First-principles data

[PBEsol] SnPbSSe in R3m: elastic tensor component C44 = 51.23 GPa, Voigt-Reuss-Hill Poisson ratio ν_VRH = 0.264, speed of sound (longitudinal, polycrystalline) = 3.789 km/s, speed of sound (shear waves, polycrystal) = 2.147 km/s, Debye temperature ΘD from the average sound velocity = 240.3 K
[PET-MAD-S 1.6 (machine-learned potential)] Ag-Al compound AgAl6 in R-3: elastic tensor component C44 = 40.01 GPa
[MACE-MPA-0+D3(BJ) (machine-learned potential)] Ga3B2As4Sb in R3m: elastic tensor component C44 = 24.11 GPa
[PET-OMat-S (machine-learned potential)] hafnium zirconium tungsten nitride (Hf2ZrW3N6) in P-6: elastic tensor component C44 = 157.4 GPa, highest phonon frequency at q = 0 for the cell used in the calculation = 664.3 cm^-1, ΔE_mix vs. P-6 HfWN2 and P-6 ZrWN2 = 3.666 meV per atom, Voigt-Reuss-Hill Poisson ratio ν_VRH = 0.277, speed of sound (longitudinal, polycrystalline) = 6.102 km/s, speed of sound (shear waves, polycrystal) = 3.390 km/s
[MACE-MPA-0 (machine-learned potential)] Zr2PtNiSn2 in R3m: elastic tensor component C44 = 58.53 GPa
[MACE-MPA-0 (machine-learned potential)] potassium yttrium cadmium nitride (KYCdN2) in P-4m2: elastic tensor component C44 = 5.36 GPa, Voigt-Reuss-Hill Poisson ratio ν_VRH = 0.307
[SevenNet-l3i5 (machine-learned potential)] BaCoNiAs2 in I-4m2: elastic tensor component C44 = 20.89 GPa
[MACE-MPA-0+D3(BJ) (machine-learned potential)] magnesium cadmium zinc oxide (MgCdZnO3) in P3m1: elastic tensor component C44 = 22.26 GPa, Voigt-Reuss-Hill Poisson ratio ν_VRH = 0.380